Computed values

When a (11-20) slab of hexagonal AuNi$_3$N (P6$_3$/mmc, #194) (spin-paired calculation) is calculated with r²SCAN, the workfunction is 4.96 eV.
When a (100) slab of orthorhombic Ru$_2$LaCa$_2$O$_7$ (Cmc2$_1$, #36) is calculated with r²SCAN, the adsorption energy of the undissociated H$_2$O molecule with the r²SCAN meta-GGA is -1.09 eV.
We ran r²SCAN on a (100) slab of orthorhombic W$_2$HfBaO$_6$ (Amm2, #38) (remark: may be polar) and found that its specific surface energy is 1.33 J m⁻².
When a N atom occupying an O lattice site ($\mathrm{N_{O}}$) in orthorhombic GeB$_4$O$_7$ (Pmn2$_1$, #31) is calculated with the study of a defect (r2SCAN, against HSE06's band edges, with one trapped carrier's self-interaction removed), the defect formation energy E$_f$ (E$_F$ at midgap, most favorable chemical potentials) is 1.06 eV.
When Rb3SeS4 (C2) is calculated with r2SCAN+rVV10, the formation enthalpy is -0.86 eV atom⁻¹.
We ran r2SCAN+rVV10 on a (001) slab of tetragonal In$_2$Ir$_3$Li$_3$ (P-4m2, #115) and found that its specific surface energy is 1.45 J m⁻².
We ran r2SCAN+U on a neutral O vacancy defect ($\mathrm{v_{O}}$) in tetragonal FeCsGe$_2$O$_6$ (I4$_1$/a, #88) (O-rich) and found that its formation energy E$_f$ is 3.34 eV.
When the (111) surface of FeN (F-43m) is calculated with r²SCAN (remark: may be polar), the specific surface energy is 1.68 J m⁻².
We ran r²SCAN on MgRhSn2 (C2/m) and found that its shear modulus G is 41 GPa and its elastic modulus is 106 GPa.
When a (20-21) slab of hexagonal PtSr$_2$O$_4$ (P-62m, #189) is calculated with r²SCAN (remark: may be polar), the specific surface energy is 1.29 J m⁻².
When tetragonal lithium indium ditelluride (P-4m2, #115) is calculated with r2SCAN+rVV10, the net magnetic moment μ is 0.00 μ_B/atom.
We ran HSE06 on orthorhombic copper aluminium ditelluride (Pmc2$_1$, #26) and found that its calculated minimum direct energy gap is 1.74 eV. In the lab, CuAlTe2 (I-42d) shows a band gap of 2.06 eV.
We ran BEEF-vdW on H in an interstitial position ($\mathrm{H_{i}}$) in tetragonal ReV$_2$ (I4/mmm, #139) (remark: in a cell of 12 atoms) and found that its single-atom hydrogen binding energy in the host is -0.16 eV and its relaxation volume of one H interstitial is 2.6 Å3.
We ran r2SCAN+rVV10 on triclinic Be$_2$HfMg$_3$B$_{26}$ (P-1, #2) and found that its mass per unit volume is 3.44 g/cc, its ΔE vs. competing phases is 97 meV atom⁻¹ and its atomization energy per atom is 5.89 eV atom⁻¹.
When monoclinic Ti$_2$Hf$_5$N$_8$ (C2/m, #12) is calculated with r²SCAN, the net magnetic moment μ is 0.00 μ_B/atom.
When a (10-10) slab of trigonal N$_6$H$_{24}$K$_3$Mg$_7$Ru$_2$F$_{27}$ (P-3, #147) is calculated with r²SCAN, the specific surface energy is 0.71 J m⁻².
When rhombohedral InSc$_3$O$_6$ (R3, #146) is calculated with r²SCAN, the electronic contribution to the dielectric constant is 4.35, the min ω$_{opt}$(Γ) is 168 cm⁻¹ and the maximum phonon frequency ω$_{max}$ at Γ (with NAC) is 701 cm⁻¹.
We ran r2SCAN+rVV10 on Sn4Te3S (R3m) and found that its formation enthalpy is -0.30 eV atom⁻¹.
When Ti2O3F2 (Cmmm) is calculated with r2SCAN+rVV10, the formation enthalpy is -3.48 eV atom⁻¹.
When a (001) slab of tetragonal Al$_6$CsO$_2$N$_5$ (I-42m, #121) is calculated with r2SCAN+rVV10, the specific surface energy is 0.11 J m⁻².
When trigonal Ir$_3$Pd$_6$CsTe$_{18}$ (P-31m, #162) is calculated with r2SCAN+rVV10, the average volume per atom is 26.1 A^3/atom.
When triclinic Hf$_5$Ca$_{12}$GeO$_{24}$ (P-1, #2) is calculated with r²SCAN, the formation enthalpy is -3.38 eV atom⁻¹.
We ran r²SCAN on the (110) surface of CaF2 (P42/mnm) and found that its ionization potential (IP) is 8.54 eV. As measured, CaF2 (Fm-3m) has an ionisation energy of 11.96 eV (printed as work function, counted from valence band top).
When monoclinic Al$_2$NaKTe$_2$S$_2$ (C2/c, #15) is calculated with r2SCAN+rVV10, the formation enthalpy is -1.14 eV atom⁻¹.
When tetragonal MoCu$_2$O$_6$ (P4$_2$/mnm, #136) is calculated with r2SCAN+U, the shear modulus G is 89 GPa and the elastic modulus is 232 GPa.
We ran r²SCAN on tetragonal InBO$_2$ (P4$_1$, #76) and found that its net magnetic moment μ is 0.00 μ_B/atom.
We ran r²SCAN on CoNi6N (R-3) and found that its formation enthalpy is 0.07 eV atom⁻¹.
We ran r²SCAN on NiIr3Pt3Ag3 (R-3m) and found that its net magnetic moment μ is 0.00 μ_B/atom.
When tetragonal Ga$_4$PtRbGe$_2$ (P4/mmm, #123) is calculated with r2SCAN+rVV10, the formation enthalpy is -0.30 eV atom⁻¹.
When a neutral Te vacancy in Ca16Si3Sb2Te7 (Pm) (Te-rich) is calculated with r2SCAN+rVV10, the formation energy E$_f$ is 4.39 eV.
We ran r²SCAN on triclinic Hf$_{23}$PaScSi$_7$O$_{64}$ (P1, #1) and found that its formation enthalpy is -3.61 eV atom⁻¹.
When a N atom occupying a S lattice site ($\mathrm{N_{S}}$) in cubic germanium(II) sulfide (P2$_1$3, #198) is calculated with the study of a defect in HSE06 (with r2SCAN+rVV10's lattice and size correction), the acceptor transition level of the defect above the valence band maximum (HSE06) is 0.31 eV and the distance of the deepest charge transition level from the closer band edge, calculated with HSE06 is 0.31 eV.